Simulation summary

Compound  Case  Method  Remark  Result
amorphous SiO2 with 4.1 F per nm²  etch step (*O)2SiF2 + CHF3(g) → (*O)SiF3 + *OCHF2 (CHF3 breaking the Si-O back bond; once the site has reacted with 1 HF), at the Si that starts bonded to F at 1.56, F at 1.57, O at 1.60 and O at 1.60 Å, whose 1.60 Å bond breaks, 1.45 nm² cell  HSE06-D3(BJ)//r²SCAN+rVV10 with a CCSD(T) cluster correction  r2SCAN+rVV10 missed its lab check on barriers; one patch of a glass that a learned potential made; one site of one small amorphous model; the surface is metastable, as it has a lower form  E(TS) − E(adsorbed reactants) 2.83 eV; ETS (relative to separated reactants) 2.54 eV; backward barrier 2.87 eV; effective barrier (largest energy rise from an earlier to a later state along the pathway) 2.83 eV
(111)-oriented germanium in which every top surface atom carries one Br atom  etch step (*Ge)3GeBr + H(g) → (*Ge)2GeHBr + *Ge• (H• breaking the Ge-Ge back bond), simulation cell of 1.25 nm²  HSE06-D3(BJ)//r²SCAN+rVV10 with a ωB97M-V cluster correction  r2SCAN+rVV10 missed its lab check on barriers; a lower path may exist; for an etchant aimed at that atom, though a free one may go elsewhere; semilocal DFT tends to lower or remove radicals' barriers; the saddle may be that of another motion  E(TS) − E(adsorbed reactants) 0.30 eV; ETS (relative to separated reactants) 0.30 eV; effective barrier (largest energy rise from an earlier to a later state along the pathway) 0.30 eV